Calculated properties

DFT-r2SCAN predicts that RbZn(HSeO3)2Cl [P2/c, #13] has a rms displacement at 298 K (Rb, a) of 0.146 Å, a rms displacement at 298 K (Rb, b) of 0.139 Å, a rms displacement at 298 K (Rb, c) of 0.153 Å, a rms displacement at 298 K (Zn, a) of 0.124 Å, a rms displacement at 298 K (Zn, b) of 0.151 Å and a rms displacement at 298 K (Zn, c) of 0.099 Å.